Calculated properties

tetragonal intermetallic Co₄Au₅ [I4/mmm], spins alternating (001) planes by LDA (remark: doubtful: it includes the strain energy of another functional's geometry) → relative energy (reference: run with ferromagnetic initial moments) 255.4 meV per Co atom
tetragonal intermetallic Co₄Au [I4/m], no spin by HSE06 (remark: doubtful: it includes the strain energy of another functional's geometry) → relative energy (reference: run with ferromagnetic initial moments) 1333 meV per Co atom
LaCo2P [Cmmm], spins alternating (100) planes by r2SCAN (remark: doubtful: it includes the strain energy of another functional's geometry) → relative energy (reference: run with ferromagnetic initial moments) 6.99 meV per Co atom
cubic intermetallic WCo₃ [Pm3̄n], no spin by AM05 (remark: doubtful: it includes the strain energy of another functional's geometry) → relative energy (reference: run with ferromagnetic initial moments) 65.45 meV per Co atom
monoclinic strontium calcium cobalt sulfide Sr₂CaCoS₆ [P2₁/c], spins alternating (001) planes by HSEsol (remark: doubtful: it includes the strain energy of another functional's geometry) → relative energy (reference: run with ferromagnetic initial moments) -321.7 meV per Co atom
Y2CoWO6 [R-3], spins alternating (10-11) planes by HSE06 (remark: doubtful: it includes the strain energy of another functional's geometry) → relative energy (reference: run with ferromagnetic initial moments) -112.6 meV per Co atom
Zr3Co8In [P3m1], no spin by HSE06 (remark: doubtful: it includes the strain energy of another functional's geometry) → relative energy (reference: run with ferromagnetic initial moments) 773.3 meV per Co atom
ε-tricobalt nitride, no spin by RPA@PBEsol (remark: doubtful: it includes the strain energy of another functional's geometry) → relative energy (reference: run with ferromagnetic initial moments) 52.86 meV per Co atom
cubic Ba₂CoPO₆ [Fm3̄m], spins alternating (111) planes by r2SCAN (remark: doubtful: the reference from which the result counts may be unsound) → relative energy (reference: run with ferromagnetic initial moments) -35.18 meV per Co atom
tetragonal lead cobalt sulfide PbCoS₂ [P4/nmm], no spin by r2SCAN (remark: doubtful: it includes the strain energy of another functional's geometry) → relative energy (reference: run with ferromagnetic initial moments) 45.21 meV per Co atom
tetragonal lanthanum cobalt germanide LaCoGe [P4/nmm], spins alternating (110) planes by vdW-DF-cx (remark: doubtful: it includes the strain energy of another functional's geometry) → relative energy (reference: run with ferromagnetic initial moments) 9.46 meV per Co atom
CoAg [R-3m], spins alternating (11-20) planes by RPA@PBEsol (remark: doubtful: it includes the strain energy of another functional's geometry) → relative energy (reference: run with ferromagnetic initial moments) 199.0 meV per Co atom
tetragonal scandium cobalt carbide ScCoC [P4₂/mmc], spins alternating (001) planes by r2SCAN (remark: doubtful: it includes the strain energy of another functional's geometry) → relative energy (reference: run with ferromagnetic initial moments) 89.86 meV per Co atom
rhombohedral intermetallic CoAg₂Al₂ [R3m], no spin by r2SCAN (remark: doubtful: it includes the strain energy of another functional's geometry) → relative energy (reference: run with ferromagnetic initial moments) 307.1 meV per Co atom